According to HSE06, Fe at the Al position in YAG (Y<sub>3</sub>Al<sub>5</sub>O<sub>12</sub>) (24d site, 4-fold O coordination, mean distance 1.77 Å) has a closest iron–oxygen distance, charge state +2 of 1.69 Å, a magnitude of the Fe displacement from its lattice site for defect charge +2 of 0.00 Å, a closest iron–oxygen distance, charge state +1 of 1.76 Å, a magnitude of the Fe displacement from its lattice site for defect charge +1 of 0.01 Å, a closest iron–oxygen distance, charge state 0 of 1.86 Å and a magnitude of the Fe displacement from its lattice site for defect charge 0 of 0.00 Å.
According to r2SCAN+rVV10, an α-In<sub>2</sub>Se<sub>3</sub>-type monolayer of Ga<sub>2</sub>S<sub>2</sub>Se (S-Ga-S-Ga-Se from the bottom) (reversed polarity (4-fold metal at top), cell clamped to the polar one (4-fold metal at bottom)) (remark: not checked against measurements) has an E<sub>VBM</sub> − E<sub>vac</sub>(top) at 0.32 of the way from Γ to M of -5.526 eV and an E<sub>CBM</sub>(M) − E<sub>vac</sub> (top side) of -3.237 eV.
According to r2SCAN on HSE06 geometries, the Ta-H pair (Ta<sub>Hf</sub>–H<sub>i</sub>) in orthorhombic HfO<sub>2</sub> (No. 29) (charge -3, spin 1/2, about C1 symmetry, nucleus: O with 3 Hf at 2.10 to 2.24 Å and 1 Ta at 2.33 Å, 2.33 Å from the atom with the most spin) (remark: the electron may be partly the host's own; in a test radical the isotropic part was over 25% off the all-electron value) has an isotropic ¹⁷O hyperfine constant A<sub>iso</sub> of -13.2 MHz and a uniaxial hyperfine constant b of the oxygen-17 nucleus (A∥ = a + 2b) of -3.41 MHz.
According to scalar-relativistic CCSD(T), the lanthanum–rhenium neutral-atom pair in isolation (energies in the center-of-mass system, classical scattering by the repulsive branch of the lowest state identified) (remark: not checked against measurements) has a momentum-transfer cross section at 100 eV of 5.44 Å².
At the r2SCAN+rVV10 level, the etch step (*Ge)(*GeBr)(*Si)SiBr → (*Ge)(*Si)SiBr2 + *Ge (Br moving from its neighbour; once the site has reacted with 1 Br2) on clean Si<sub>0.5</sub>Ge<sub>0.5</sub>(100)-p(2×2) with buckled dimers (A<sub>cell</sub> = 1.22 nm²) (remark: not checked against measurements; one random arrangement of the alloy; other bonds change too) shows a reaction energy (to the product, at the best site found) of 2.42 eV.
According to HSE06, La on Al's site next to interstitial O in α-Al2O3 (R-3c) (in its lowest form at each charge) (remark: not checked against measurements) has a formation energy relative to the unstrained crystal at -1.5% hydrostatic volume strain, defect charge 0 of 650 meV, a formation energy relative to the unstrained crystal at +1.5% hydrostatic volume strain, defect charge 0 of -633 meV, a change in defect formation energy at -2% biaxial strain in the (001) plane for charge state 0 of 1808 meV, a change in defect formation energy at +2% biaxial strain in the (001) plane for charge state 0 of -1684 meV, a strain-induced shift in formation energy for the lowest-energy defect orientation, uniaxial stress along [100], -1% strain, q = 0 of 257 meV and a strain-induced shift in formation energy for the lowest-energy defect orientation, uniaxial stress along [100], +1% strain, q = 0 of -355 meV.
According to PBEsol on HSE06 geometries, the Sr-vacancy pair (Sr<sub>Hf</sub>–V<sub>O</sub>) in HfZrO<sub>4</sub> (No. 7) (polar orthorhombic phase, Hf and Zr in alternate (001) planes, charge +1, spin 1/2, on the O site with 2 Hf and 1 Zr at a mean 2.11 Å, about C1 symmetry, nucleus: Zr with 7 O at 2.06 to 2.29 Å, 2.09 Å from the atom with the most spin) (remark: this charge is never the stable one) has a ⁹¹Zr quadrupole coupling constant C<sub>Q</sub> of 28.6 MHz and a ∫(ρ↑ − ρ↓) dV over the atom's Voronoi cell of -0.010 electrons.
According to r2SCAN, an O atom (bonded to 3 In; 2.80 Å from the defect) at an O vacancy holding one H (charge +1; as H on metal; the missing O was bonded to 4 In; nearest metals In at 2.1 Å, In at 2.1 Å, In at 2.5 Å, In at 2.9 Å and Zn at 3.7 Å) in amorphous multicomponent oxide with In, Ga and Zn cations in a mole ratio of 10:1:1 (remark: such values missed their lab check; a learned potential made the glass; the sign means little, as η is near 1) has a ¹⁷O QCC (C_Q) of 3.02 MHz and a quadrupolar asymmetry parameter η<sub>Q</sub> of 0.93.
At the RPBE//rev-vdW-DF2 level, Co(CO)<sub>4</sub>(ads) → Co(CO)<sub>3</sub>(ads) + CO(ads) on CoSi<sub>2</sub>(111) (Si termination, Co precoverage 5.4 nm⁻²) (slab cell with a surface area of 1.12 nm²) (remark: the program warned about an electronic state; no saddle, as the path falls straight to the products; the top lies below the separated reactants or products) shows a highest energy on the proposed pathway, relative to the vapor-phase reactant of -1.95 eV.
At the DD-r2SCAN level, a vacancy of Ga next to interstitial H in zinc-blende GaAs (F-43m) (in its lowest form at each charge) (remark: the spin is unsure) shows an acceptor level (-1/0) above E<sub>v</sub> of 0.26 eV, a pressure coefficient of the energy separation from the VBM up to the (0/-1) level of -8 meV/GPa and a d[E<sub>C</sub> − ε(0/-1)]/dP of 121 meV/GPa.
According to r2SCAN+rVV10, a surface O atom (bonded to Si, and to Al of the adsorbate; 0.3 Å below the adsorbate-free surface's top heavy atom) beside the adsorbed product of the step O-AlEt2* → O-Al(CH2CH2)* + C2H6 (earlier: AlEt3 monomer binds at O-H and loses Et as C2H6) on α-cristobalite SiO<sub>2</sub>(101) slab with single (Q3) silanols at a coverage of 4.9 nm⁻² (surface coverage 0.61 nm⁻²) (remark: the product may have lower forms) has an internuclear distance of the oxygen-silicon bond of 1.59 Å and a length of the O-Al bond to the adsorbed species of 1.71 Å.
At the RPBE on r2SCAN geometries level, solute Rh atoms in hexagonal MoP (No. 187) (element-rich limits at μ<sub>i</sub> = μ<sub>i</sub>(pure element) or where a vacancy formation energy reaches zero, other compounds neglected) (remark: the same calculation in r2SCAN missed its lab check; this route is in doubt) shows an equilibrium E<sub>a</sub> for P-vacancy-assisted diffusion from the ground-state site, Mo-rich of 3.94 eV and a Q (V_P mechanism, equilibrium, P-rich, from the most stable site) of 7.71 eV.
At the rev-vdW-DF2 level, the reaction Ru(dmbd)(CO)3* → Ru(CO)3* + dmbd* on Al/Ru-terminated RuAl(110) (dmbd: 2,3-dimethylbutadiene) (remark: this method missed its lab check; only an estimate, as no saddle converged) shows an activation barrier relative to the adsorbed reactant of 1.29 eV and a TS energy vs. gas-phase reactant of -1.75 eV.
According to PBEsol ΔSCF on HSE06 geometries, an O atom (bonded to 2 Si at 1.62 to 1.68 Å with an angle of 118°; 3.1 Å from the defect's centre; 4.0 Å into the amorphous SiO2 from the interface at the Si face (0001) of 4H-SiC) at interstitial H (charge +1; 1.4 Å into the amorphous SiO2 from the interface at the Si face (0001) of 4H-SiC) in a stack of nitrogen-containing SiO<sub>2</sub> on the ±(0001) surfaces of 4H-SiC (remark: atoms' shifts narrowly missed their lab check; one small model of the interface) has an O 1s chemical shift from the average binding energy in the bulk-like region of the amorphous SiO<sub>2</sub> in the absence of the defect of 0.70 eV, a ΔE<sub>init</sub>(O 1s) relative to the mean binding energy inside defect-free a-SiO<sub>2</sub> of 1.02 eV and an O 1s final-state shift, referenced to the mean peak position in the interior of the pristine amorphous SiO<sub>2</sub> of -0.32 eV.
According to r2SCAN, the Pd-doped Σ3(110) twist grain boundary in bcc molybdenum (solute swapped for a Mo atom 1.2 Å from the plane of the boundary, one per 0.84 nm² of boundary area) (remark: this method missed its lab check) has an E<sub>seg</sub> vs. substitutional solute in bulk Mo (E<sub>seg</sub> < 0: segregation favored) of -0.47 eV.
According to BEEF-vdW on rev-vdW-DF2 geometries, an ordered monolayer of the thiol C12H10S (R-SH → RS* + H*, R = biphenyl-4-yl, H* on a surface anion) on unpassivated (110) face of rutile-structured TiO<sub>2</sub> (areal density 2.61 nm⁻², 1-molecule supercell) (remark: this kind of calculation missed its lab check; sensitive to the slab's thickness; such changes were mostly too negative) has a ΔWF upon coating (vacuum-level offset, band bending not included) of -0.50 eV.
At the harmonic transition-state theory on rev-vdW-DF2 level, the elementary step Ta(CH<sub>3</sub>)<sub>3</sub>Cl<sub>2</sub>* ⟶ Ta(CH<sub>3</sub>)<sub>2</sub>Cl<sub>2</sub>* + CH<sub>3</sub>* on TaSi<sub>2</sub>(10-12) (Si termination) precovered with 3.9 N(CH<sub>3</sub>)<sub>2</sub>/nm² (slab cell with a surface area of 1.53 nm²) (remark: this method missed its lab check on clean surfaces' barriers; the layer rearranges into a higher form than its reference, and a lower one may exist; getting through the layer probably has a higher barrier; may be too fast, as any rise to the separated fragments isn't counted) shows a log10 of the forward rate constant in s⁻¹ at 200 °C of -15.5, a log10 of the forward rate constant in s⁻¹ at 300 °C of -11.4, a log10 of the forward rate constant in s⁻¹ at 400 °C of -8.6 and a log10 of the reactive sticking coefficient at 300 °C, neglecting site blocking by the layer of -24.9.
According to HSE06, a regular Si-O bond near the interface of nitrided SiO2 on Si0.75Ge0.25(110) strained to Si (0.0 Å into the amorphous SiO2 from interface 1, total charge 0, reaction: among the atoms of Si-O + H2, a step that breaks H-H and forms Si-H and O-H) (remark: one path at one site in one model; a more direct path may be much lower; not checked against measurements) has a ΔE‡ (forward) of 1.75 eV and an E<sub>TS</sub> − E<sub>FS</sub> of 0.60 eV.
At the r2SCAN level, an O atom (bonded to 3 In and 1 Zn; 3.89 Å from the defect) at an O vacancy with one H 4.1 Å away (charge +1; as H on metal; the missing O was bonded to 4 In; the metals nearest to the vacant site are In at 2.2 Å, In at 2.3 Å, In at 2.5 Å, In at 2.7 Å and Zn at 2.9 Å) in amorphous ternary oxide containing indium and zinc in a mole ratio of 5 to 1 (remark: such values missed their lab check; a learned potential made the glass) shows a ¹⁷O QCC (C_Q) of 1.82 MHz and a quadrupolar asymmetry parameter η<sub>Q</sub> of 0.66.
At the harmonic transition-state theory on RPBE//rev-vdW-DF2 level, the reaction AlH3(N(CH3)3)* → AlH2(N(CH3)3)* + H* on Al-terminated Al3Ti(110) precovered with 10.0 Cl per nm² (slab cell with a surface area of 1.4 nm²) (remark: the layer has a lower arrangement that the search missed; the surface itself rearranges; the layer rearranges into a higher form than its reference, and a lower one may exist; may include a further rebuilding of the surface; any barrier to entering the layer is left out; no saddle, and the path may rise further; may be too fast, as any rise to the separated fragments isn't counted) shows a log10 of the reactive sticking coefficient at 300 °C, neglecting site blocking by the layer of -13.2.
At the RPBE at r2SCAN's lattice level, the F-H pair (F<sub>O</sub>–H<sub>i</sub>) in cubic Sc<sub>2</sub>O<sub>3</sub> (No. 206) (defect charge -1, C1 point symmetry) shows a shortest H–Sc bond length at the defect (80-site supercell, single k-point) of 1.960 Å and a shortest F–Sc bond length at the defect (80-site supercell, single k-point) of 2.181 Å.
At the DD-r2SCAN level, the Al-vacancy pair (Al<sub>Ga</sub>–V<sub>Ga</sub>) in wurtzite GaN (No. 186) (net spin moment: 1 μB for charge -2, 0 μB for charge -3) (remark: such values missed their lab check) shows an E<sub>em</sub> for electron capture at q = -2 (vertical, if radiative) of 0.52 eV, a vertical electron photoionization energy of the defect in charge state -3 of 1.80 eV, a classical (Franck-Condon) emission energy for radiative hole capture at charge -3 of 1.89 eV and a Franck-Condon photoionization energy for hole release from charge -2 of 3.17 eV.
According to collision-limit rate theory on ωB97M-V//ωB97X-D3(BJ), the gas-phase protolysis Ir(acac)(cod) + HN(CH3)2 → Ir(N(CH3)2)(cod) + Hacac (Hacac: acetylacetone (enol), acac: acetylacetonate, cod: 1,5-cyclooctadiene) (remark: this method missed its lab check on rates; no saddle was found, and the real rate may be far lower) has a log10 of an upper bound on the high-pressure-limit rate coefficient in cm³ molecule⁻¹ s⁻¹ at 100 °C of -31.6, a log10 of an upper bound on the high-pressure-limit rate coefficient in cm³ molecule⁻¹ s⁻¹ at 200 °C of -26.6, a log10 of an upper bound on the high-pressure-limit rate coefficient in cm³ molecule⁻¹ s⁻¹ at 300 °C of -23.3 and a log10 of an upper bound on the high-pressure-limit rate coefficient in cm³ molecule⁻¹ s⁻¹ at 400 °C of -21.0.
According to PBE0-D3(BJ)/SMD//B3LYP-D4, the combined attack of HF and H<sub>3</sub>O⁺ on a SiH<sub>2</sub>(GeH<sub>3</sub>)-OH cluster representing SiGe with Si–O bond rupture in aqueous medium (with 3 extra water molecules treated explicitly, 1 mol L⁻¹ preassembled etchant, via an associative pathway) (remark: this method missed its lab check; the change with temperature is unreliable) has a log10 of the Eyring rate constant per bond (s⁻¹) at 80 °C and 1 M preassociated etchant of 4.5.